DFT results

At the r2SCAN level, ScPt$_{6}$Sn in #123 shows a L* value of 80, a CIELAB a* of 2, a b* (CIELAB color) of -6 and a chroma in the CIE L*a*b* colour space of 7. According to r2SCAN, MoSnSb in #70 has a L* value of 74, a CIELAB a* of -1, a b* (CIELAB color) of -2 and a chroma in the CIE L*a*b* colour space of 2. According to r2SCAN, Ti2CuIn in P4/mmm has a L* value of 77, a CIELAB a* of -1, a b* (CIELAB color) of 3 and a chroma in the CIE L*a*b* colour space of 4. According to r2SCAN, Sc$_{2}$MgRh$_{3}$ in #164 has a L* value of 77, a CIELAB a* of 1, a b* (CIELAB color) of 15 and a chroma in the CIE L*a*b* colour space of 15. According to r2SCAN, Y$_{4}$Ni$_{3}$Zn in #25 has a L* value of 80, a CIELAB a* of 0.00, a b* (CIELAB color) of 2 and a chroma in the CIE L*a*b* colour space of 2. According to r2SCAN, TaCo$_{2}$Zn in #225 has a L* value of 77, a CIELAB a* of 0.00, a b* (CIELAB color) of -3 and a chroma in the CIE L*a*b* colour space of 3. At the r2SCAN+rVV10 level, LaFe in #166 shows a L* value of 80, a CIELAB a* of -3, a b* (CIELAB color) of 0.00 and a chroma in the CIE L*a*b* colour space of 3. At the r2SCAN level, Sr2AlIrO6 in Fm-3m shows a L* value of 41, a CIELAB a* of -7, a b* (CIELAB color) of -9 and a chroma in the CIE L*a*b* colour space of 12. According to r2SCAN+rVV10, CuTa$_{2}$Se$_{5}$ in #63 has a L* value of 67, a CIELAB a* of 5, a b* (CIELAB color) of 0.00 and a chroma in the CIE L*a*b* colour space of 5. At the r2SCAN level, Ta$_{6}$MoMn$_{5}$ in #65 shows a L* value of 82, a CIELAB a* of -1, a b* (CIELAB color) of -1 and a chroma in the CIE L*a*b* colour space of 1. At the r2SCAN level, Sc$_{5}$MgRu$_{6}$ in #71 shows a L* value of 64, a CIELAB a* of 15, a b* (CIELAB color) of -8 and a chroma in the CIE L*a*b* colour space of 18. At the r2SCAN level, Cu$_{6}$ScO$_{8}$Cl in #225 shows a L* value of 59, a CIELAB a* of 0.00, a b* (CIELAB color) of 2 and a chroma in the CIE L*a*b* colour space of 2. At the r2SCAN level, Ca$_{5}$Cu$_{2}$Zn in #140 shows a L* value of 88, a CIELAB a* of -1, a b* (CIELAB color) of 4 and a chroma in the CIE L*a*b* colour space of 4. According to r2SCAN, Y7Rh2Te2 in Imm2 has a L* value of 68, a CIELAB a* of 5, a b* (CIELAB color) of 1 and a chroma in the CIE L*a*b* colour space of 6. According to r2SCAN, Pd3Zn2 in P4/mmm has a L* value of 81, a CIELAB a* of 2, a b* (CIELAB color) of 5 and a chroma in the CIE L*a*b* colour space of 6. At the r2SCAN level, Sc$_{4}$SbS$_{2}$ in #63 shows a L* value of 72, a CIELAB a* of 0.00, a b* (CIELAB color) of 12 and a chroma in the CIE L*a*b* colour space of 12.